Calculated properties

When Zn2Hf2SO5 (space group P1) is calculated with HSE06, the mean electron effective mass is 0.37 m_e.
When Ac4N2Se3 (space group C2/m) is calculated with AM05, the mean electron effective mass is 0.59 m_e.
When TiZrHfS6 (space group Cm) is calculated with rev-vdW-DF2 (remark: doubtful), the mean electron effective mass is 0.72 m_e.
We ran PBEsol on tetragonal ZnNaCsS$_2$ (space group I$\bar{4}$m2) and found that its mean electron effective mass is 0.25 m_e.
We ran PBEsol on Lu2Tl2SSe3 (space group P3m1) and found that its mean electron effective mass is 0.33 m_e.
When monoclinic Sn$_2$Sr$_3$Li$_4$N$_6$ (space group C2/m) is calculated with PBEsol, the mean electron effective mass is 0.23 m_e.
We ran SCAN+rVV10 on SrBO3 (space group P1) (remark: doubtful) and found that its mean electron effective mass is 2.34 m_e.
When orthorhombic Cu$_2$GeS$_3$ (space group Cmc2$_1$) is calculated with PBEsol, the mean electron effective mass is 0.08 m_e.
We ran r²SCAN on CsHSe (space group R3m) and found that its mean electron effective mass is 0.36 m_e.
When rhombohedral Al$_3$InPSb$_3$ (space group R3m) is calculated with rSCAN, the mean electron effective mass is 0.18 m_e.
When LaNbS4 (space group P2/c) is calculated with PBEsol, the mean electron effective mass is 1.09 m_e.
We ran HSE06 on orthorhombic MnPSe (space group Pmn2$_1$) and found that its mean electron effective mass is 0.38 m_e.